First-principles data

compound	theory	minimum Zn-C distance to the leaving ligand in the reactant [Å]	max. Zn-C bond length, leaving ligand in reactant [Å]	cumulative Wiberg-Mayer bond order of the leaving ligand to the remaining fragment	relaxed bond force constant k_relaxed for the bond that dissociates [N/m]	Bader charge of the leaving ligand in the reactant [e]	bond snapping energy (electronic, unrelaxed fragments) [kJ/mol]
the gas-phase reaction Zn(MeCp)2 → Zn(MeCp) + MeCp	PBE0-D3(BJ)	1.973	3.294	0.67	187	-0.45	293
gas-phase reaction Zn(allyl)Me → ZnMe + allyl	PBE0-D3(BJ)	1.949	3.700	0.54	208	-0.43	299